a single Ti adatom on Fe(100) | RPBE (remark: functionals disagree on its spin) | energy change on exchange with a surface atom -0.353 eV
lone Si ad-atom on Ag(100) | r²SCAN+rVV10 | energy change on exchange with a surface atom 0.294 eV